DFT results

Task: estimate the DFT-PBEsol result for HgTaPd (space group P4/nmm, tetragonal) (cell parameters taken from HgHfPd).
Answer: N(E) within ~0.2 eV of E<sub>F</sub> 0.741 states/eV per atom

Q: What does DFT (LDA) give for NaRhS<sub>2</sub> (space group R-3m, rhombohedral)?
A: The m<sub>e</sub>* is 0.26 m₀.